Simulation summary

1. AuBa2GaP (P2_1/m): r2SCAN+rVV10 ⟨ε_2^inter⟩ (800–2500 nm) 13
2. Zr3Rh2PdZnAl2 (Amm2): r²SCAN ⟨ε_2^inter⟩ (800–2500 nm) 32
3. Zr2RuSi2 (C2/m): r²SCAN ⟨ε_2^inter⟩ (800–2500 nm) 32
4. IrRhTi2 (Cmcm): r²SCAN ⟨ε_2^inter⟩ (800–2500 nm) 38